{"compound": "Si(100)-(2×1) with 0.5 ML NH₂ and 0.5 ML H, one of each per dimer, every NH₂ on the same side of the dimer row", "system": "reaction N-H* + HfCl4 → N-HfCl3* + HCl (first ligand exchange), slab model with a 1.18 nm² lateral cell", "method": "RPBE//r2SCAN+rVV10", "remark": "not checked against measurements", "pre-reaction adsorption energy, negative when bound [eV]": -0.27, "energy of the separated products relative to the separated reactants [eV]": 0.99, "E(separated products, best site found) − E(separated reactants) [eV]": 0.97, "reaction energy excluding product desorption (separated reactants to adsorbed products) [eV]": 0.55, "desorption energy of the volatile product [eV]": 0.44}
{"compound": "ferroelectric orthorhombic ZrO₂", "system": "La atom occupying a Zr lattice site (La_{Zr}), using elemental reference phases for the atomic chemical potentials", "method": "r2SCAN with HSE06 band edges", "remark": "not checked against measurements", "defect formation enthalpy with the Fermi energy at midgap [eV]": 1.74, "ground-state defect charge for EF − EV = Eg/2 [e]": -1}
{"compound": "Mo-doped SnO₂ (P42/mnm, 3.12% of Sn sites substituted, 8.6×10²⁰ cm⁻³)", "system": "neutral dopants in a periodic supercell, undoped r2SCAN lattice parameters, without SOC", "method": "TASK on r2SCAN geometries", "remark": "not checked against measurements", "calculated mean energy of the second-lowest majority-spin Mo d level in the gap (above the valence band edge) [eV]": 2.52, "calculated bottom of the second-lowest majority-spin Mo d level in the gap (above the valence band edge) [eV]": 2.51, "calculated top of the second-lowest majority-spin Mo d level in the gap (above the valence band edge) [eV]": 2.53, "filling of the second-lowest majority-spin Mo d level in the gap [%]": 100, "share on Mo of the second-lowest majority-spin Mo d level in the gap [%]": 72}
{"compound": "gas-phase reaction SiBr3CH3 → SiBr2CH2 + HBr", "method": "r2SCAN-D4//PBE0-D3(BJ)", "remark": "the same calculation in ωB97M-V missed its lab check on main-group barriers; the saddle lies below the separated products", "enthalpy barrier at 298 K for one step [kJ mol⁻¹]": 301.9}
{"compound": "reaction SiHI(g) → SiI(g) + H(g)", "method": "B2GP-PLYP-D3(BJ)//ωB97X-D3(BJ)", "remark": "not checked against measurements", "bond dissociation energy at 0 K [eV]": 2.95}
{"compound": "OH-terminated amorphous SiO₂ (4.1 OH nm⁻²)", "system": "Mo(CO)6 adsorbed on a full inhibitor layer of CF3COOH (bound by CF3COOH + OH* → C2O2F3* + H2O; 3.4 per nm²), 1.45 nm² of surface per supercell", "method": "r2SCAN+rVV10", "remark": "not checked against measurements; one patch of a glass that a learned potential made; the slab has a lower form", "molecular adsorption energy (negative if bound) [eV]": -0.62}
{"compound": "W(110) with a terrace Cl density of 3.5 per nm²", "system": "etch step *WOCl2 + *Cl → WOCl3(g) (the W is an adatom, and takes Cl from the terrace), periodic surface cell, 1.13 nm² in area", "method": "r2SCAN+rVV10", "remark": "not checked against measurements; the product is barely a minimum", "surface reaction energy before product desorption [eV]": 0.66}
{"compound": "gas-phase reaction GaMe2Cl + NH3 → GaMe2(NH2) + HCl", "method": "ωB97M(2)//PBE0-D3(BJ)", "remark": "not checked against measurements", "298 K reaction enthalpy [kJ mol⁻¹]": 82.9}
{"compound": "Ru(0001), with a quarter layer of O in hcp hollows (2×2)", "system": "C atom (bonded to H and 2 N; C-N 1.32 to 1.33 Å) of intact adsorbed 1,2,4-triazole, coverage 0.99 per nm²", "method": "PBEsol ΔSCF on r2SCAN+rVV10 geometries", "remark": "its lab check passed, but had no case like this", "C 1s binding energy (referenced to the Fermi level, calibrated to one measured line) [eV]": 286.07}
{"compound": "N dopant at the O site of amorphous In-Zn-O with cation ratio In:Zn = 1:1", "system": "site average, EF at the conduction-band edge, referenced to ½N₂ and ½O₂", "method": "HISS", "remark": "a learned potential made the glass; not checked against measurements, and a related check on crystals missed", "E^f (q = +1) [eV]": 5.81, "E^f (q = -1) [eV]": 4.06}
{"compound": "dissociation of adsorbed SiHBr₂ into SiBr₂* and H* on Si-terminated C54 TiSi₂(111)", "method": "rev-vdW-DF2", "length of the breaking Si-H bond in the transition state [Å]": 2.33, "imaginary frequency of the transition state (magnitude, rigid slab) [cm-1]": 36, "net charge on the adsorbate at the saddle point (Bader partitioning) [e]": -0.81, "zero-point energy contribution to the forward activation barrier [eV]": -0.05}
{"compound": "reaction SiFClI(g) + e⁻ → SiClI⁺(g) + F⁻(g) + e⁻", "method": "PBE0-D3(BJ)//ωB97X-D3(BJ)", "remark": "not checked against measurements", "thermochemical onset at 0 K [eV]": 10.41}
{"compound": "the reaction MoH(CO)* → Mo(CO)* + H* on Mo(110)", "method": "optB88-vdW//rev-vdW-DF2", "remark": "the same calculation in rev-vdW-DF2 missed its lab check", "Ea from the adsorbed reactant [eV]": 0.46}
{"compound": "SiH₂Cl₂ on GaN(0001), top Ga atoms three-quarters OH-terminated and one-quarter H₂O-terminated", "system": "coverage 0.95 per nm², reacted: split into SiOH3Cl (with OH from the surface, unbound) and Cl (on Ga), 1 Si-Cl bond opened", "method": "RPBE-D3//r2SCAN+rVV10", "remark": "not checked against measurements; the slab has an unscreened polarization field; the surface is metastable, as it has a lower form; other products may be lower", "adsorption energy of the reacted state relative to the gas-phase molecule (negative if exothermic) [eV]": -0.96}
{"compound": "Au adatom on Pt(111)", "system": "adsorbed without reacting with the surface", "method": "r2SCAN+rVV10", "remark": "this method missed its lab check; the program warned about an electronic state", "binding energy relative to the free atom (positive = bound) [eV]": 3.36}
{"compound": "symmetric Σ17 (223) [11̄0] tilt grain boundary in face-centered cubic iridium", "method": "r2SCAN meta-GGA", "radius of the largest sphere that contains no nucleus [Å]": 2.10}
{"compound": "single Nb atom on free-standing graphene with a V4 pore formed by removing a C atom together with its three nearest neighbours, 6 rim atoms each capped by one H", "system": "adatom at its binding site", "method": "r2SCAN+rVV10", "atoms-in-molecules (AIM) charge on Nb [e]": 1.16, "site-projected moment of Nb (Hirshfeld scheme) [Bohr magnetons]": 2.03, "total magnetization [Bohr magnetons]": 3, "minimum Nb–C separation [Å]": 2.15}
{"compound": "polar orthorhombic (Pca21) ZrO₂ with Sc on 12.5% of the cation sites and compensating vacancies on 3.12% of the O sites", "system": "zero external stress, random alloy modelled by one Zr₂₈Sc₄O₆₂ SQS", "method": "DFT (PBEsol)", "average low-frequency dielectric constant at constant strain": 33.2, "static k value along the long a-axis at fixed strain": 22.7, "constant-strain static dielectric constant, b-axis component": 29.0, "low-frequency dielectric constant along [001], the polar axis, at constant strain": 47.8}
{"compound": "the reaction NCCN* → CCN* + N* on Rh(211)", "method": "RPBE//rev-vdW-DF2", "Ea from the adsorbed reactant [eV]": 0.54}
{"compound": "amorphous InGaZnO4 of low density (5.24 g/cm³)", "system": "O atom (bonded to 2 In and 2 Zn; 3.04 Å from the defect) at interstitial H (charge -1; as H on metal; nearest metals Ga at 1.6 Å, In at 2.7 Å, Ga at 2.7 Å, Ga at 2.9 Å and Zn at 2.9 Å)", "method": "r2SCAN meta-GGA", "remark": "such values missed their lab check; a learned potential made the glass; usually not the lowest form at this charge", "C_Q(¹⁷O) [MHz]": 3.81, "electric-field-gradient (EFG) asymmetry η": 0.69}
{"compound": "hydrogen interstitial defect in a-Ga-Zn-O, Ga/Zn = 1/5", "system": "q = +1, H attached to an O that binds Zn at 2.01 Å, 2.05 Å and 2.09 Å, with the second-nearest O 1.49 Å from H", "method": "r2SCAN meta-GGA", "remark": "a learned potential made the glass; this method's wavenumbers just missed their lab check", "harmonic wavenumber of the O–H stretching mode [cm-1]": 2342, "oxygen–hydrogen bond length [Å]": 1.038, "net atomic charge of H from Bader analysis [e]": 0.63}
{"compound": "interstitial H in amorphous In-Ga-Zn oxide (In:Ga:Zn = 1:1:4)", "system": "156-atom sample no. 2", "method": "HISS + transition-state theory with r2SCAN prefactors", "remark": "a learned potential made the glass; the activation energy is too high, to judge by measurements", "Ea(D) of the defect (q = +1, 100–400 °C) [eV]": 1.43, "log10 of the pre-exponential factor of the diffusion coefficient in cm²/s, q = +1, from 100 to 400 °C": -0.9}
{"compound": "amorphous Si4O5N2", "system": "reaction Si-N + NH3 → Si-NH2 + H-N of one molecule with one Si-N bond, mean over 3 typical bonds", "method": "PBE0-D3(BJ) on r2SCAN+rVV10 geometries", "remark": "barely checked against measurements; a learned potential made the glass; probably about 0.2 eV too low, to judge by coupled cluster on molecules; at some sites the attacked bond doesn't fully break; at some sites a higher saddle may lie on the way; at some sites it includes the molecule's move from another atom, where it may react more easily", "reaction barrier measured from the molecule's most stable state beside the bond [eV]": 2.12}
{"compound": "bixbyite In2O3", "space_group": "Ia-3", "system": "C on O's site next to interstitial H, charge -1, C1 symmetry, local vibrational mode: the 3rd highest of 4, an asymmetric In-C-In stretch", "method": "r2SCAN meta-GGA", "proportion of the vibrational mode's kinetic energy localised on the carbon of the defect": 0.81, "proportion of the vibrational mode's kinetic energy localised on the hydrogen of the defect": 0.04, "displacement angle θ relative to ⟨111⟩ (defect C) [deg]": 22}